Calculated properties

At the PBE+D3(BJ) level, trigonal TaNb$_3$Se$_8$ [P3m1, No. 156] shows a volume of 20.7 Å³/atom.

According to PBE, GdPtHgMg [F-43m] (at 1.5 GPa) has a volume of 21.1 Å³/atom.

According to PBE, tetragonal Li$_2$Mg$_3$As$_2$S [P4/mmm, No. 123] has a volume of 18.1 Å³/atom.

According to PET-OMat-S (machine-learned potential), CuAu-ordered InGaP$_2$ has a volume of 23.6 Å³/atom.